First-principles data

We ran rev-vdW-DF2 on the reaction CCHCH(O)CHCHC* + O* → CCHCHC(O)CHC* + OH* on the Ru(10-15) surface (remark: a much lower path may exist) and found that its dTS(C-H), breaking bond is 1.46 Å, its H-O bond length in the transition state (forming bond) is 1.22 Å, its ν‡ (magnitude of the imaginary frequency, fixed slab) is 1548 1/cm, its net Bader charge of the adsorbate at the transition state is -2.11 e and its ZPE difference between transition state and initial state is -0.14 eV.